Formula & Symmetry & Case & Functional & Remark & Result \\
\hline
clean Si0.5Ge0.5(001)-(2×1) with ain-plane = a_Si (ε = −2.0%) & - & reaction Al (adatom) + Si (top layer) → Al (top layer) + Si (adatom) (an adatom's exchange into the top layer), 2.36 nm² cell & rev-vdW-DF2//r2SCAN+rVV10 & not checked against measurements; one random arrangement of the alloy & activation barrier 1.10 eV; reverse barrier (from an intermediate) 0.58 eV \\
amorphous InGaZnO4 cooled from the melt at 270 K/ps & - & In atom (neighbours O at 2.02, 2.11, 2.16, 2.20 and 2.26 Å; nearest metal Zn at 3.03 Å; 5.02 Å from the defect) at an O vacancy (charge +1; the missing O was bonded to 2 In and 2 Zn; nearest metals Zn at 1.9 Å, In at 2.2 Å, In at 2.3 Å, Zn at 2.5 Å and Zn at 3.2 Å) & LAK on r2SCAN geometries & not checked against measurements; a learned potential made the glass; the isotropic part lacks core polarization; this form is never the stable one in HSE06 & isotropic ¹¹⁵In hyperfine coupling 98.0 MHz; principal ¹¹⁵In hyperfine value (smallest in size) 95.0 MHz; principal ¹¹⁵In hyperfine value (middle in size) 95.0 MHz; principal ¹¹⁵In hyperfine value (largest in size) 103 MHz \\
Ruddlesden-Popper phase Sr5Ti4O13 & - & (001) film at +1% biaxial strain, space group Cmc21 & r2SCAN+rVV10 & not checked against measurements; its symmetry isn't settled & effective coordination number of Ti 5.9; largest displacement of Ti from its ideal site 0.09 Å; largest displacement of O from its ideal site 0.06 Å \\
β-Si3N4(0001) with 6.0 Cl and 6.0 NH per nm² & - & reaction Cl* + SiMe3(NMe2) → NMe2* + SiMe3Cl (SiMe3(NMe2) = (dimethylamino)trimethylsilane), 1.50 nm² cell, gas at 10 Pa & transition-state theory on r2SCAN+rVV10 & this method missed its lab check on sticking probabilities; the saddle covers only part of the step & log10 of the net rate per site in s⁻¹, ignoring competing reactions (150 °C) -44.6; log10 of the net rate per site in s⁻¹, ignoring competing reactions (250 °C) -36.9; log10 of the net rate per site in s⁻¹, ignoring competing reactions (350 °C) -31.7; log10 of the net rate per site in s⁻¹, ignoring competing reactions (450 °C) -27.9 \\
amorphous In-Ga-Zn oxide (In:Ga:Zn = 1:1:4) & - & O atom (neighbours Zn at 2.01 Å (which has 4 O), Zn at 2.02 Å (4 O), Zn at 2.05 Å (4 O), Zn at 2.07 Å (4 O); 1.93 Å from the defect) at an O vacancy (charge +2; the missing O was bonded to 4 Zn; nearest metals Zn at 2.0 Å, Zn at 2.1 Å, Zn at 2.2 Å, Zn at 2.8 Å and Zn at 3.3 Å) & LAK with a full core hole on r2SCAN geometries & such values missed their lab check; a learned potential made the glass & shift of the onset of the O K-edge absorption (relative to the same atom without the defect) -0.28 eV; shift of the centroid of the O K-edge absorption (relative to the same atom without the defect) 0.03 eV \\
the reaction WH2Cp2* → WH2(cyclo[CCHCHCHCH])(Cp)* + H* on W(110) & - & - & RPBE//rev-vdW-DF2 & this method puts whole depositions too far uphill & reaction energy (each species adsorbed separately) -0.84 eV \\
Ge(110) with H termination away from the reaction site & - & reaction SiH2I2(g) → SiH2I* + I* (dissociative adsorption) at two bonded surface atoms (bare Ge and bare Ge), 1.36 nm² cell & transition-state theory on HSE06-D3(BJ)//r2SCAN+rVV10 & r2SCAN+rVV10 missed its lab check on barriers & log10 of the rate of crossing the barrier in s⁻¹ (from the gas at 1 Torr, per free site, 400 °C) 4.3; log10 of the rate of crossing the barrier in s⁻¹ (from the gas at 1 Torr, per free site, 500 °C) 3.8; log10 of the rate constant of crossing the barrier in s⁻¹ (from the adsorbed state, 300 °C) 10.8; log10 of the rate constant of crossing the barrier in s⁻¹ (from the adsorbed state, 400 °C) 10.9; log10 of the rate constant of crossing the barrier in s⁻¹ (from the adsorbed state, 500 °C) 11.1 \\
the gas-phase dissociative electron attachment e⁻ + IrH(PF3)2 → IrH(PF3)⁻ + PF3 & - & - & B2GP-PLYP-D3(BJ)//ωB97X-D3(BJ) & not checked against measurements; includes a large, rough spin-orbit shift & thermochemical threshold energy at 0 K -0.16 eV \\
the aqueous cleavage of the Si-C bond of Si(OH)3-CH2OH (a cluster model of a low-k film, as made or after a plasma) by HF2⁻ & - & 3 further explicit waters, etchant at 1 mol/L, associative path & LC-ωPBE-D3(BJ)/SMD//B3LYP-D4 & this method missed its lab check; B3LYP-D4 and ωB97M-V disagree, so the saddle may be misplaced & Gibbs energy barrier at 25 °C (largest rise from the reactants or any minimum reached first) 146.1 kJ/mol; log10 of the Eyring rate per bond in s⁻¹ (25 °C, 1 mol/L of etchant) -12.8 \\
gas-phase reaction Se(SiH3)2 → Se(SiH3) + SiH3 & - & - & r2SCAN-D4//PBE0-D3(BJ) & - & bond dissociation enthalpy at 298 K 304.8 kJ/mol \\
WC (tungsten monocarbide) & P-6m2 & interstitial Na & optB86b-vdW on r2SCAN geometries & not checked against measurements & solution energy (against bulk Na) 11.35 eV \\
a-InGaZnO (In:Ga:Zn = 3:1:2) & - & O atom (bonded to 2 In, 1 Ga and 1 Zn; 3.50 Å from the defect) at an O vacancy (charge 0; the missing O was bonded to 2 In and 1 Ga; nearest metals In at 1.7 Å, In at 1.9 Å, Ga at 2.3 Å, In at 3.3 Å and In at 3.7 Å) & r2SCAN meta-GGA & such values missed their lab check; a learned potential made the glass; it may ionize in a larger cell & quadrupole coupling C_Q of ¹⁷O 1.31 MHz; field-gradient asymmetry η 0.67 \\